the RPA on the spins' coupling (on r2SCAN+U's orbitals) run on Ni2W3Cl14 [P-1], u: 6.0 finished: lead of parallel spins by the RPA = -153 meV per magnetic atom